Relaxed structures from a DFT study of the reaction O-H* + GeCl4 + MeNH2 → O-GeCl3* + MeNH2·HCl (first ligand exchange) on α-cristobalite SiO2(101) with 4.9 single silanols per nm²

They can include metastable forms, forms that only their symmetry keeps from distorting, and reference structures, such as a clean host or a free molecule. Many lattices were held, and may come from another functional. Learned potentials proposed many of the starting structures, and made any amorphous part.

A slab (1 C, 4 Cl, 1 Ge, 21 H, 1 N, 64 O and 32 Si atoms), relaxed in r2SCAN+rVV10 with the first 40 atoms held:
124
Lattice="12.8567 0 0 -2.0524 12.6918 0 0 0 25" pbc="T T F"
H 7.08 2.814 6
H 3.353 5.987 6
H -0.375 9.16 6
H 8.755 12.333 6
H 1.73 0.184 6.474
H 10.859 3.357 6.474
H 7.132 6.53 6.474
H 3.405 9.703 6.474
O 5.86 1.102 7.332
O 2.133 4.275 7.332
O 11.262 7.448 7.332
O 7.535 10.621 7.332
Si 6.589 2.542 7.355
Si 2.862 5.715 7.355
Si -0.866 8.888 7.355
Si 8.264 12.061 7.355
Si 2.254 0.294 7.843
O 9.266 0.518 7.774
Si 11.383 3.467 7.843
O 5.539 3.691 7.774
Si 7.656 6.64 7.843
O 1.812 6.864 7.774
Si 3.929 9.813 7.843
O 10.942 10.037 7.774
O 0 2.816 7.898
O 9.129 5.989 7.898
O 5.402 9.162 7.898
O 1.675 12.335 7.898
Si 5.232 0.017 8.345
O 2.383 1.84 8.29
Si 1.505 3.19 8.345
O 11.512 5.013 8.29
Si 10.634 6.363 8.345
O 7.785 8.186 8.29
Si 6.907 9.536 8.345
O 4.058 11.358 8.29
O 7.806 2.577 8.414
O 4.078 5.75 8.414
O 0.351 8.923 8.414
O 9.48 12.096 8.414
Si 10.774 11.239 8.847
Si 9.109 1.72 8.853
O 10.408 2.678 8.865
Si 5.379 4.892 8.856
O 6.681 5.848 8.866
Si 1.652 8.067 8.857
O 2.956 9.021 8.867
O -0.772 12.186 8.869
O 5.272 0.638 9.832
O 1.528 3.823 9.829
O 10.664 7.002 9.824
O 6.92 10.18 9.824
O 10.506 10.668 10.332
O 8.941 1.143 10.354
O 5.191 4.322 10.358
O 1.461 7.514 10.365
O 0.091 2.133 11.241
O 9.193 5.331 11.223
O 5.482 8.5 11.236
Si 4.597 0.412 11.276
Si 0.869 3.557 11.275
Si 9.985 6.744 11.258
Si 6.26 9.922 11.268
O 1.728 11.702 11.261
O 3.599 1.642 11.578
O -0.155 4.763 11.613
O 8.961 7.946 11.591
O 5.233 11.117 11.625
Si 11.037 10.836 11.849
Si 9.414 1.361 11.889
Si 5.654 4.525 11.899
Si 1.92 7.716 11.907
O -0.349 10.19 11.958
O 10.881 0.748 12.165
O 7.131 3.919 12.152
O 3.397 7.116 12.153
O 9.52 2.928 12.267
O 5.766 6.09 12.284
O 2.018 9.278 12.32
Si 1.153 10.639 12.346
O -1.661 12.391 12.269
O 5.755 0.402 12.41
Si 12.439 1.097 12.388
O 2.018 3.565 12.41
Si 8.68 4.301 12.373
O 11.139 6.753 12.393
Si 4.947 7.477 12.383
O 7.427 9.941 12.388
Si -0.391 5.896 12.75
Si 8.736 9.064 12.743
O 8.343 0.593 12.823
Si 3.35 2.712 12.783
O 0.875 6.898 12.834
O 10.016 10.051 12.831
Si 5.047 12.255 12.764
O 4.613 3.736 12.851
O 8.91 4.999 13.832
O 5.163 8.179 13.84
O 1.276 11.272 13.841
O -0.155 1.767 13.85
H 0.958 12.175 13.977
H 0.765 1.752 14.159
O 3.057 1.942 14.163
H 9.819 4.963 14.165
O -0.745 5.188 14.175
H 6.077 8.222 14.159
O 8.393 8.335 14.159
O 4.885 11.594 14.24
H 8.716 7.434 14.284
H 4.663 10.656 14.283
H 6.393 2.147 14.37
H -0.332 4.336 14.361
H 3.864 1.577 14.754
H 5.326 0.133 15.185
Cl -0.837 8.972 15.182
C 6.174 1.984 15.426
N 5.043 1.046 15.543
Cl 2.62 8.698 15.633
H 7.081 1.62 15.919
H 5.892 2.946 15.857
H 4.802 0.906 16.519
Ge 0.78 9.259 16.51
Cl 0.844 11.29 17.141
Cl 0.462 8.065 18.235

A slab (3 Cl, 1 Ge, 15 H, 64 O and 32 Si atoms), relaxed in r2SCAN+rVV10 with the first 40 atoms held:
115
Lattice="12.8567 0 0 -2.0524 12.6918 0 0 0 25" pbc="T T F"
H 7.08 2.814 6
H 3.353 5.987 6
H -0.375 9.16 6
H 8.755 12.333 6
H 1.73 0.184 6.474
H 10.859 3.357 6.474
H 7.132 6.53 6.474
H 3.405 9.703 6.474
O 5.86 1.102 7.332
O 2.133 4.275 7.332
O 11.262 7.448 7.332
O 7.535 10.621 7.332
Si 6.589 2.542 7.355
Si 2.862 5.715 7.355
Si -0.866 8.888 7.355
Si 8.264 12.061 7.355
Si 2.254 0.295 7.843
O 9.267 0.518 7.774
Si 11.383 3.467 7.843
O 5.539 3.691 7.774
Si 7.656 6.64 7.843
O 1.812 6.864 7.774
Si 3.929 9.813 7.843
O 10.941 10.037 7.774
O 0 2.816 7.898
O 9.129 5.989 7.898
O 5.402 9.162 7.898
O 1.675 12.335 7.898
Si 5.232 0.017 8.345
O 2.383 1.84 8.29
Si 1.505 3.19 8.345
O 11.512 5.013 8.29
Si 10.634 6.363 8.345
O 7.785 8.186 8.29
Si 6.907 9.536 8.345
O 4.058 11.358 8.29
O 7.806 2.577 8.414
O 4.078 5.75 8.414
O 0.351 8.923 8.414
O 9.481 12.096 8.414
Si 10.775 11.238 8.849
Si 9.107 1.719 8.855
O 10.409 2.676 8.864
Si 5.379 4.893 8.853
O 6.681 5.849 8.866
Si 1.651 8.065 8.853
O 2.953 9.022 8.867
O -0.772 12.187 8.868
O 5.249 0.641 9.837
O 1.529 3.83 9.824
O 10.671 7.01 9.82
O 6.927 10.18 9.822
O 10.526 10.664 10.337
O 8.93 1.152 10.356
O 5.189 4.324 10.354
O 1.463 7.485 10.352
O 0.113 2.127 11.239
O 9.22 5.32 11.206
O 5.462 8.512 11.221
Si 4.607 0.405 11.298
Si 0.866 3.563 11.265
Si 9.993 6.744 11.253
Si 6.256 9.926 11.263
O 1.736 11.692 11.26
O 3.6 1.619 11.65
O -0.169 4.757 11.603
O 8.959 7.936 11.586
O 5.242 11.13 11.611
Si 9.406 1.358 11.893
Si 5.676 4.54 11.885
Si 1.927 7.682 11.891
Si 11.031 10.835 11.864
O -0.354 10.185 12.005
O 10.88 0.748 12.138
O 7.148 3.929 12.124
O 3.406 7.093 12.144
O 9.526 2.924 12.28
O 5.791 6.106 12.264
O 2.022 9.251 12.281
Si 1.166 10.615 12.318
O -1.671 12.389 12.277
O 5.764 0.395 12.425
Si 12.433 1.097 12.381
O 2.031 3.606 12.386
Si 8.696 4.303 12.363
O 11.148 6.762 12.385
Si 4.953 7.481 12.372
O 7.419 9.925 12.387
Si -0.395 5.887 12.745
Si 8.73 9.05 12.743
O 8.349 0.581 12.831
Si 3.359 2.767 12.77
O 4.632 3.761 12.843
O 0.88 6.882 12.831
O 10.005 10.043 12.832
Si 5.051 12.241 12.784
O -0.183 1.788 13.838
O 8.915 5.029 13.81
O 5.174 8.184 13.827
O 1.315 11.33 13.776
H 0.725 1.752 14.176
O 2.979 2.122 14.214
H 9.814 4.97 14.168
O -0.751 5.171 14.164
H 6.085 8.182 14.16
O 8.387 8.309 14.153
O 4.869 11.535 14.227
H -0.381 4.295 14.325
H 8.69 7.397 14.255
H 4.855 10.571 14.262
H 3.574 1.494 14.638
Ge 1.216 10.786 15.425
Cl 2.547 9.187 15.774
Cl -0.774 10.198 15.83
Cl 1.744 12.474 16.593

A slab (3 Cl, 1 Ge, 15 H, 64 O and 32 Si atoms), relaxed in r2SCAN+rVV10 with the first 40 atoms held:
115
Lattice="12.8567 0 0 -2.0524 12.6918 0 0 0 25" pbc="T T F"
H 7.08 2.814 6
H 3.353 5.987 6
H -0.375 9.16 6
H 8.755 12.333 6
H 1.73 0.184 6.474
H 10.859 3.357 6.474
H 7.132 6.53 6.474
H 3.405 9.703 6.474
O 5.86 1.102 7.332
O 2.133 4.275 7.332
O 11.262 7.448 7.332
O 7.535 10.621 7.332
Si 6.589 2.542 7.355
Si 2.862 5.715 7.355
Si -0.866 8.888 7.355
Si 8.264 12.061 7.355
Si 2.254 0.295 7.843
O 9.267 0.518 7.774
Si 11.383 3.467 7.843
O 5.539 3.691 7.774
Si 7.656 6.64 7.843
O 1.812 6.864 7.774
Si 3.929 9.813 7.843
O 10.941 10.037 7.774
O 0 2.816 7.898
O 9.129 5.989 7.898
O 5.402 9.162 7.898
O 1.675 12.335 7.898
Si 5.232 0.017 8.345
O 2.383 1.84 8.29
Si 1.505 3.19 8.345
O 11.512 5.013 8.29
Si 10.634 6.363 8.345
O 7.785 8.186 8.29
Si 6.907 9.536 8.345
O 4.058 11.358 8.29
O 7.806 2.577 8.414
O 4.078 5.75 8.414
O 0.351 8.923 8.414
O 9.481 12.096 8.414
Si 10.775 11.238 8.849
Si 9.106 1.72 8.852
O 10.409 2.675 8.864
Si 5.38 4.894 8.852
O 6.682 5.849 8.865
Si 1.651 8.066 8.852
O 2.953 9.021 8.867
O -0.772 12.186 8.869
O 5.247 0.621 9.846
O 1.539 3.821 9.83
O 10.675 7.012 9.819
O 6.931 10.182 9.821
O 8.915 1.149 10.349
O 10.527 10.657 10.335
O 5.198 4.328 10.354
O 1.452 7.491 10.351
O 0.122 2.106 11.225
O 9.234 5.316 11.205
O 5.476 8.509 11.218
Si 4.618 0.387 11.314
Si 0.879 3.538 11.271
Si 10.006 6.739 11.255
Si 6.266 9.925 11.265
O 1.753 11.672 11.308
O -0.164 4.724 11.614
O 8.974 7.929 11.599
O 5.251 11.127 11.617
O 3.615 1.607 11.655
Si 9.411 1.352 11.878
Si 5.692 4.544 11.883
Si 1.934 7.666 11.887
Si 11.034 10.823 11.86
O -0.355 10.165 12.004
O 10.882 0.724 12.092
O 7.163 3.928 12.121
O 3.417 7.075 12.103
O 9.544 2.916 12.266
O 5.807 6.108 12.27
O 2.023 9.227 12.308
Si 1.162 10.589 12.349
O -1.663 12.378 12.273
O 5.779 0.387 12.437
Si 12.429 1.078 12.361
O 2.033 3.565 12.405
Si 8.713 4.295 12.36
O 11.169 6.749 12.381
Si 4.955 7.477 12.362
O 7.431 9.921 12.386
Si -0.382 5.866 12.744
O 8.363 0.586 12.832
Si 3.382 2.755 12.777
O 4.644 3.764 12.836
O 0.905 6.841 12.823
Si 8.737 9.044 12.752
O 10.014 10.037 12.839
Si 5.072 12.239 12.791
O -0.224 1.78 13.819
O 8.938 5.009 13.81
O 5.132 8.188 13.819
O 1.273 11.282 13.821
O 3.071 2.106 14.237
H 9.839 4.954 14.163
O -0.743 5.166 14.171
H 6.03 8.195 14.18
O 8.389 8.31 14.161
O 4.939 11.539 14.24
H 0.626 1.622 14.25
H -0.368 4.293 14.34
H 8.706 7.406 14.279
H 4.799 10.585 14.267
H 3.766 1.594 14.661
Ge 0.676 10.875 15.406
Cl 0.421 8.786 15.593
Cl -1.179 11.849 15.711
Cl 2.105 11.62 16.768

A slab (3 Cl, 1 Ge, 15 H, 64 O and 32 Si atoms), relaxed in r2SCAN+rVV10 with the first 40 atoms held:
115
Lattice="12.8567 0 0 -2.0524 12.6918 0 0 0 25" pbc="T T F"
H 7.08 2.814 6
H 3.353 5.987 6
H -0.375 9.16 6
H 8.755 12.333 6
H 1.73 0.184 6.474
H 10.859 3.357 6.474
H 7.132 6.53 6.474
H 3.405 9.703 6.474
O 5.86 1.102 7.332
O 2.133 4.275 7.332
O 11.262 7.448 7.332
O 7.535 10.621 7.332
Si 6.589 2.542 7.355
Si 2.862 5.715 7.355
Si -0.866 8.888 7.355
Si 8.264 12.061 7.355
Si 2.254 0.295 7.843
O 9.267 0.518 7.774
Si 11.383 3.467 7.843
O 5.539 3.691 7.774
Si 7.656 6.64 7.843
O 1.812 6.864 7.774
Si 3.929 9.813 7.843
O 10.941 10.037 7.774
O 0 2.816 7.898
O 9.129 5.989 7.898
O 5.402 9.162 7.898
O 1.675 12.335 7.898
Si 5.232 0.017 8.345
O 2.383 1.84 8.29
Si 1.505 3.19 8.345
O 11.512 5.013 8.29
Si 10.634 6.363 8.345
O 7.785 8.186 8.29
Si 6.907 9.536 8.345
O 4.058 11.358 8.29
O 7.806 2.577 8.414
O 4.078 5.75 8.414
O 0.351 8.923 8.414
O 9.481 12.096 8.414
Si 1.648 8.064 8.849
Si 10.778 11.24 8.845
Si 9.108 1.72 8.851
O 10.409 2.677 8.864
Si 5.378 4.893 8.854
O 6.681 5.848 8.866
O 2.953 9.019 8.869
O -0.771 12.19 8.867
O 5.263 0.637 9.84
O 1.546 3.841 9.817
O 10.646 7.009 9.824
O 6.936 10.154 9.835
O 8.944 1.133 10.348
O 1.419 7.482 10.338
O 10.553 10.664 10.334
O 5.183 4.32 10.353
O 0.144 2.124 11.209
Si 4.637 0.371 11.302
Si 0.893 3.559 11.258
O 9.232 5.337 11.259
Si 10.008 6.758 11.285
O 5.481 8.504 11.278
Si 6.297 9.905 11.293
O 1.802 11.641 11.258
O -0.148 4.738 11.612
O 5.287 11.122 11.629
O 3.614 1.564 11.674
O 8.992 7.955 11.657
Si 11.09 10.847 11.846
Si 9.46 1.355 11.868
Si 5.695 4.507 11.881
Si 1.943 7.631 11.86
O 3.419 7.005 12.005
O -0.304 10.17 11.98
O 10.93 0.731 12.108
O 7.166 3.878 12.076
O 9.569 2.919 12.24
O -1.59 12.404 12.244
O 5.807 6.067 12.289
O 2.072 9.194 12.284
Si 1.221 10.564 12.309
O 5.797 0.362 12.431
Si 12.482 1.091 12.354
O 2.062 3.581 12.374
Si 8.701 4.278 12.371
O 11.197 6.762 12.381
Si 4.94 7.424 12.365
O 7.456 9.913 12.418
O 8.418 0.576 12.832
Si 3.378 2.734 12.773
O 4.663 3.71 12.841
Si -0.369 5.869 12.755
O 0.923 6.845 12.836
Si 8.803 9.092 12.804
O 10.06 10.106 12.834
Si 5.108 12.254 12.775
O -0.15 1.782 13.814
O 1.376 11.269 13.774
O 8.829 4.915 13.856
O 5.132 8.007 13.868
H 4.76 8.871 14.081
H 0.758 1.759 14.154
O 2.984 2.105 14.222
H 9.72 5.073 14.197
O -0.717 5.157 14.174
O 4.918 11.54 14.227
H -0.408 4.252 14.304
O 8.699 8.472 14.292
H 8.006 7.824 14.457
H 3.567 1.464 14.644
H 5.662 11.587 14.833
Ge 1.206 10.702 15.409
Cl -0.786 10.089 15.734
Cl 2.533 9.103 15.807
Cl 1.694 12.379 16.615

A slab (3 Cl, 1 Ge, 15 H, 64 O and 32 Si atoms), relaxed in r2SCAN+rVV10 with the first 40 atoms held:
115
Lattice="12.8567 0 0 -2.0524 12.6918 0 0 0 25" pbc="T T F"
H 7.08 2.814 6
H 3.353 5.987 6
H -0.375 9.16 6
H 8.755 12.333 6
H 1.73 0.184 6.474
H 10.859 3.357 6.474
H 7.132 6.53 6.474
H 3.405 9.703 6.474
O 5.86 1.102 7.332
O 2.133 4.275 7.332
O 11.262 7.448 7.332
O 7.535 10.621 7.332
Si 6.589 2.542 7.355
Si 2.862 5.715 7.355
Si -0.866 8.888 7.355
Si 8.264 12.061 7.355
Si 2.254 0.294 7.843
O 9.266 0.518 7.774
Si 11.383 3.467 7.843
O 5.539 3.691 7.774
Si 7.656 6.64 7.843
O 1.812 6.864 7.774
Si 3.929 9.813 7.843
O 10.942 10.037 7.774
O 0 2.816 7.898
O 9.129 5.989 7.898
O 5.402 9.162 7.898
O 1.675 12.335 7.898
Si 5.232 0.017 8.345
O 2.383 1.84 8.29
Si 1.505 3.19 8.345
O 11.512 5.013 8.29
Si 10.634 6.363 8.345
O 7.785 8.186 8.29
Si 6.907 9.536 8.345
O 4.058 11.358 8.29
O 7.806 2.577 8.414
O 4.078 5.75 8.414
O 0.351 8.923 8.414
O 9.48 12.096 8.414
Si 10.775 11.238 8.849
Si 9.108 1.719 8.855
O 10.409 2.676 8.865
Si 5.38 4.893 8.853
O 6.681 5.849 8.866
Si 1.652 8.065 8.853
O 2.953 9.023 8.869
O -0.772 12.187 8.869
O 5.253 0.64 9.838
O 1.526 3.828 9.826
O 10.671 7.013 9.819
O 6.926 10.184 9.821
O 10.527 10.661 10.336
O 8.931 1.148 10.354
O 5.192 4.32 10.353
O 1.466 7.484 10.351
O 0.114 2.13 11.25
O 9.224 5.322 11.209
O 5.47 8.512 11.221
Si 4.611 0.406 11.299
Si 0.869 3.564 11.272
Si 9.995 6.746 11.253
Si 6.258 9.929 11.263
O 1.736 11.696 11.264
O 3.605 1.621 11.648
O -0.162 4.759 11.617
O 8.961 7.938 11.589
O 5.241 11.129 11.619
Si 9.411 1.357 11.89
Si 5.683 4.537 11.883
Si 1.937 7.683 11.888
Si 11.035 10.832 11.862
O -0.35 10.181 12
O 10.883 0.741 12.137
O 7.155 3.925 12.124
O 3.414 7.092 12.142
O 9.534 2.923 12.272
O 5.8 6.103 12.258
O 2.032 9.252 12.273
Si 1.169 10.611 12.316
O -1.665 12.387 12.272
O 5.766 0.394 12.428
Si 12.435 1.091 12.385
O 2.037 3.606 12.391
Si 8.702 4.301 12.363
O 11.153 6.768 12.383
Si 4.962 7.478 12.369
O 7.425 9.932 12.384
Si -0.39 5.899 12.749
Si 8.732 9.054 12.743
O 8.352 0.586 12.83
Si 3.366 2.766 12.771
O 4.639 3.76 12.844
O 0.888 6.889 12.832
O 10.011 10.043 12.833
Si 5.056 12.244 12.788
O -0.185 1.767 13.848
O 8.923 5.018 13.813
O 5.186 8.174 13.826
O 1.318 11.313 13.782
H 0.722 1.733 14.186
O 2.994 2.116 14.215
H 9.823 4.963 14.168
O -0.755 5.207 14.178
H 6.098 8.184 14.152
O 8.383 8.32 14.154
O 4.889 11.549 14.238
H 8.701 7.415 14.27
H 4.829 10.587 14.278
H -0.335 4.366 14.39
H 3.585 1.474 14.623
Ge 1.243 10.717 15.416
Cl 2.663 9.189 15.734
Cl -0.708 9.992 15.789
Cl 1.666 12.401 16.629

A slab (3 Cl, 1 Ge, 15 H, 64 O and 32 Si atoms), relaxed in r2SCAN+rVV10 with the first 40 atoms held:
115
Lattice="12.8567 0 0 -2.0524 12.6918 0 0 0 25" pbc="T T F"
H 7.08 2.814 6
H 3.353 5.987 6
H -0.375 9.16 6
H 8.755 12.333 6
H 1.73 0.184 6.474
H 10.859 3.357 6.474
H 7.132 6.53 6.474
H 3.405 9.703 6.474
O 5.86 1.102 7.332
O 2.133 4.275 7.332
O 11.262 7.448 7.332
O 7.535 10.621 7.332
Si 6.589 2.542 7.355
Si 2.862 5.715 7.355
Si -0.866 8.888 7.355
Si 8.264 12.061 7.355
Si 2.254 0.295 7.843
O 9.267 0.518 7.774
Si 11.383 3.467 7.843
O 5.539 3.691 7.774
Si 7.656 6.64 7.843
O 1.812 6.864 7.774
Si 3.929 9.813 7.843
O 10.941 10.037 7.774
O 0 2.816 7.898
O 9.129 5.989 7.898
O 5.402 9.162 7.898
O 1.675 12.335 7.898
Si 5.232 0.017 8.345
O 2.383 1.84 8.29
Si 1.505 3.19 8.345
O 11.512 5.013 8.29
Si 10.634 6.363 8.345
O 7.785 8.186 8.29
Si 6.907 9.536 8.345
O 4.058 11.358 8.29
O 7.806 2.577 8.414
O 4.078 5.75 8.414
O 0.351 8.923 8.414
O 9.481 12.096 8.414
Si 10.779 11.239 8.848
Si 9.108 1.72 8.851
O 10.409 2.677 8.865
Si 5.377 4.892 8.856
O 6.68 5.848 8.866
Si 1.647 8.066 8.851
O 2.954 9.019 8.869
O -0.771 12.191 8.866
O 5.251 0.633 9.839
O 1.547 3.847 9.814
O 10.646 7.005 9.826
O 6.943 10.157 9.834
O 1.417 7.501 10.347
O 10.565 10.663 10.339
O 8.94 1.139 10.351
O 5.182 4.323 10.357
O 0.14 2.131 11.201
Si 4.627 0.386 11.303
Si 0.885 3.568 11.251
O 9.217 5.348 11.266
Si 10.005 6.762 11.286
O 5.488 8.507 11.283
Si 6.31 9.902 11.291
O 1.806 11.653 11.314
O -0.162 4.744 11.596
O 8.998 7.969 11.65
O 5.294 11.121 11.621
O 3.605 1.583 11.658
Si 9.458 1.367 11.87
Si 5.684 4.51 11.889
Si 1.937 7.645 11.872
Si 11.099 10.854 11.854
O 3.415 7.016 12.003
O -0.295 10.185 12.01
O 10.927 0.745 12.107
O 7.155 3.882 12.087
O 9.561 2.93 12.241
O -1.596 12.415 12.24
O 5.794 6.069 12.301
O 2.065 9.196 12.33
O 5.817 0.413 12.403
Si 12.48 1.102 12.35
O 2.05 3.601 12.371
Si 8.689 4.287 12.379
O 11.191 6.762 12.385
Si 4.934 7.431 12.368
O 7.462 9.918 12.418
Si 1.226 10.579 12.377
Si -0.373 5.866 12.75
Si 5.108 12.271 12.733
O 8.415 0.585 12.835
Si 3.36 2.743 12.766
O 4.647 3.715 12.847
O 0.919 6.839 12.836
Si 8.81 9.098 12.806
O 10.066 10.113 12.842
O -0.149 1.8 13.807
O 1.389 11.296 13.832
O 8.82 4.921 13.865
O 5.115 8.021 13.871
H 4.901 8.947 14.031
H 0.759 1.769 14.145
O 2.959 2.084 14.2
O -0.712 5.142 14.165
H 9.71 5.082 14.203
O 4.928 11.487 14.159
H -0.42 4.229 14.278
O 8.698 8.461 14.285
H 8.006 7.811 14.44
H 3.517 1.377 14.543
H 1.345 10.746 14.62
Cl 5.819 1.285 15.772
Ge 4.636 12.04 15.781
Cl 3.302 10.639 16.652
Cl 6.445 12.068 16.855
